With rev-vdW-DF2, we obtain for an ordered monolayer of the alcohol C8H18O (R-OH → RO* + ½ H2, R = octyl) on bare Cu(100) surface (remark: not checked against measurements; a small difference, which magnifies errors) an incremental reaction energy per added molecule (3.94 → 4.51 nm⁻², negative if exothermic) of -1.2 eV and an incremental reaction energy per added molecule (4.51 → 5.26 nm⁻², negative if exothermic) of -1.0 eV. Calculations on an ordered monolayer of the carboxylic acid C12H22O2 (R-COOH → RCOO* + ½ H2, R = undec-10-enyl) on bare Mo(110) surface with r2SCAN+rVV10 on rev-vdW-DF2 geometries (remark: not checked against measurements; a small difference, which magnifies errors; at one density or more, a carboxylate has bent over, and binds through its carbon too) yield an incremental reaction energy per added molecule (3.58 → 4.09 nm⁻², negative if exothermic) of -2.9 eV and an incremental reaction energy per added molecule (4.09 → 4.77 nm⁻², negative if exothermic) of -3.4 eV. Calculations on an ordered monolayer of the thiol C12H26S (R-SH → RS* + H*, R = dodecyl, H* on a surface anion) on bare tetragonal SrTiO3(001), SrO-ended with optB88-vdW on rev-vdW-DF2 geometries (remark: not checked against measurements; a small difference, which magnifies errors; at one density or more, protons moved, so the layer isn't quite the equation's product) yield an incremental reaction energy per added molecule (3.30 → 4.95 nm⁻², negative if exothermic) of -2.3 eV. Calculations on an ordered monolayer of the sulfonic acid C12H26O3S (R-SO3H → RSO3* + H*, R = dodecyl, H* on a surface anion) on pristine (001) facet of monoclinic-phase ZrO₂ with BEEF-vdW on rev-vdW-DF2 geometries (remark: not checked against measurements; the surface may rebuild to a lower form; a small difference, which magnifies errors; at one density or more, includes a rearrangement of the surface) yield an incremental reaction energy per added molecule (2.48 → 3.73 nm⁻², negative if exothermic) of -2.5 eV. Calculations on an ordered monolayer of the phosphonic acid C12H24F3O3P (R-PO(OH)2 → RPO3H* + ½ H2, R = 12,12,12-trifluorododecyl) on bare Ta(110) surface with BEEF-vdW on rev-vdW-DF2 geometries (remark: not checked against measurements; a small difference, which magnifies errors) yield an incremental reaction energy per added molecule (3.26 → 3.72 nm⁻², negative if exothermic) of -2.5 eV and an incremental reaction energy per added molecule (3.72 → 4.35 nm⁻², negative if exothermic) of -3.9 eV. With BEEF-vdW on rev-vdW-DF2 geometries, we obtain for an ordered monolayer of the amine C12H27N (R-NH2 → RNH2*, R = dodecyl) on bare GaN(10-10) (remark: not checked against measurements; a small difference, which magnifies errors; at one density or more, protons moved, so the layer isn't quite the equation's product) an incremental reaction energy per added molecule (2.43 → 3.04 nm⁻², negative if exothermic) of -3.6 eV and an incremental reaction energy per added molecule (3.04 → 4.06 nm⁻², negative if exothermic) of -1.5 eV. With optB88-vdW on rev-vdW-DF2 geometries, we obtain for an ordered monolayer of the phosphonic acid C11H23O3P (R-PO(OH)2 → RPO3H* + ½ H2, R = undec-10-enyl) on bare Rh(111) surface (remark: not checked against measurements; a small difference, which magnifies errors) an incremental reaction energy per added molecule (3.22 → 4.02 nm⁻², negative if exothermic) of -3.0 eV and an incremental reaction energy per added molecule (4.02 → 4.60 nm⁻², negative if exothermic) of -2.2 eV. Calculations on an ordered monolayer of the phosphonic acid C2H7O3P (R-PO(OH)2 → RPO3H* + ½ H2, R = ethyl) on uncoated NiAl(110) substrate with BEEF-vdW on rev-vdW-DF2 geometries (remark: not checked against measurements; a small difference, which magnifies errors) yield an incremental reaction energy per added molecule (3.46 → 4.33 nm⁻², negative if exothermic) of -2.4 eV.